{"compound": "C4H6I2N2Zn", "space_group": "#63", "system": "at a pressure of 1 GPa", "method": "SevenNet-0+D3(BJ) (machine-learned potential)", "remark": "without LO-TO splitting", "highest-frequency Γ mode without LO–TO splitting [cm⁻¹]": 3183}
{"compound": "VZrHfTe6", "space_group": "#8", "system": "magnetic ordering: ferromagnetic", "method": "rVV10", "total magnetic moment per atom [μ_B/atom]": 0.2}
{"compound": "Sc2CF2", "space_group": "#166", "method": "DFT-LDA", "conduction-band effective mass [m_e]": 0.62}
{"compound": "LiYTi2O6", "space_group": "R3", "system": "+0.5% uniaxial strain along [11-20]", "method": "r²SCAN", "average volume per atom [Å3/atom]": 11}